Within r²SCAN, the Nb_Li⁰ defect (site 2 of 2) in NbTaLi₂O₆ (space group R3) (supercell of 40 atoms) is found to have an average outward relaxation of the first-neighbor shell around the defect of 0.007 Å and a largest displacement magnitude among host-lattice atoms of 0.234 Å.
Within PBE, the V_As⁰ defect in CuAu-I ordered In₀.₅Ga₀.₅As (space group P4̄m2) (+1.5% biaxial strain in the (001) plane, 32-atom supercell) is found to have an average outward relaxation of the first-neighbor shell around the defect of -0.079 Å and a largest displacement magnitude among host-lattice atoms of 0.564 Å.
Within rev-vdW-DF2, the Ge_S⁰ defect (site 3 of 4) in GeSb₂S₄ (space group R3m) (supercell of 28 atoms) is found to have an average outward relaxation of the first-neighbor shell around the defect of -0.039 Å and a largest displacement magnitude among host-lattice atoms of 0.253 Å.
A neutral Ti-on-Bi antisite (site 2 of 2) in MgBi2TiO6 (space group R3) (30-atom cell) was studied in LDA, where its average outward relaxation of the first-neighbor shell around the defect equals -0.275 Å and its largest displacement magnitude among host-lattice atoms equals 0.478 Å.
Within rev-vdW-DF2, a neutral Ge-on-Te antisite (next to 6 Ge) in Sc2Ge2Te5 (space group P-3m1) (36-atom cell) is found to have an average outward relaxation of the first-neighbor shell around the defect of -0.263 Å and a largest displacement magnitude among host-lattice atoms of 0.265 Å.
The V_N⁰ defect (next to 3 Hf and 3 Zr) in Zr₂HfCN₂ (space group P3m1) (supercell of 24 atoms) was studied in PBE, where its average outward relaxation of the first-neighbor shell around the defect equals 0.050 Å and its largest displacement magnitude among host-lattice atoms equals 0.055 Å.
Within PBE, the Zn_Mg⁰ defect in ZnCdMgO₃ (space group P3m1) (supercell of 24 atoms) is found to have an average outward relaxation of the first-neighbor shell around the defect of 0.025 Å and a largest displacement magnitude among host-lattice atoms of 0.027 Å.
Within PBEsol, a neutral Rh vacancy in ZnCdRh4O8 (space group F-43m) (28-atom cell) is found to have an average outward relaxation of the first-neighbor shell around the defect of 0.202 Å and a largest displacement magnitude among host-lattice atoms of 0.268 Å.
Within LDA, the V_O⁰ defect (next to 6 Mg) in ZnMg₂O₃ (space group P3̄m1) (+1.2% biaxial strain in the (0001) plane (cubic {111}), 24-atom supercell) is found to have an average outward relaxation of the first-neighbor shell around the defect of 0.016 Å and a largest displacement magnitude among host-lattice atoms of 0.016 Å.
The Ge_Si⁰ defect (site 2 of 2) in GeSi₂N₄ (space group Cc) (supercell of 28 atoms) was studied in PBEsol, where its average outward relaxation of the first-neighbor shell around the defect equals 0.094 Å and its largest displacement magnitude among host-lattice atoms equals 0.099 Å.
Within r2SCAN+D3(BJ), the V_S⁰ defect (next to 3 Pt) in PtSnS₂Se₂ (space group P3m1) (supercell of 24 atoms) is found to have an average outward relaxation of the first-neighbor shell around the defect of 0.062 Å and a largest displacement magnitude among host-lattice atoms of 0.091 Å.
Within r2SCAN+D3(BJ), the V_Mo⁰ defect (site 3 of 3) in Mo₃WS₂Se₆ (space group Cm) (supercell of 24 atoms) is found to have an average outward relaxation of the first-neighbor shell around the defect of 0.016 Å and a largest displacement magnitude among host-lattice atoms of 0.519 Å.
Within PBE, a neutral Na vacancy in K2NaGaP2 (space group C2/c) (24-atom cell) is found to have an average outward relaxation of the first-neighbor shell around the defect of -0.079 Å and a largest displacement magnitude among host-lattice atoms of 0.280 Å.
Within PBEsol, a neutral O vacancy (site 3 of 8) in SiO2 (space group P1) (24-atom cell) is found to have an average outward relaxation of the first-neighbor shell around the defect of -0.237 Å and a largest displacement magnitude among host-lattice atoms of 0.367 Å.
Within PBEsol, the V_Ga⁰ defect (site 2 of 3) in Ga₃ScO₆ (space group Cm) (supercell of 30 atoms) is found to have an average outward relaxation of the first-neighbor shell around the defect of 0.199 Å and a largest displacement magnitude among host-lattice atoms of 0.331 Å.
Within r²SCAN, the V_Se⁰ defect (site 3 of 5) in Cd₆Se₅Te (space group P1) (supercell of 24 atoms) is found to have an average outward relaxation of the first-neighbor shell around the defect of -0.207 Å and a largest displacement magnitude among host-lattice atoms of 1.064 Å.